DFT results

Formula & Symmetry & Method & Result \\
\hline
InSr5 & #12 & DFT-r2SCAN & Vzz at the In nucleus 4.73 ×10²¹ V/m²; electric field gradient asymmetry η at the indium nucleus 0.63; In NQCC (absolute value) 88.2 MHz; maximum indium nuclear quadrupole resonance (NQR) frequency 14.2 MHz \\
GaIrPtZn & #47 & DFT-r2SCAN & Vzz at the Ir nucleus 13.1 ×10²¹ V/m²; electric field gradient asymmetry η at the iridium nucleus 0.80; Ir NQCC (absolute value) 258 MHz; maximum iridium nuclear quadrupole resonance (NQR) frequency 142 MHz; Vzz at the Pt nucleus 22.0 ×10²¹ V/m²; electric field gradient asymmetry η at the platinum nucleus 0.42 \\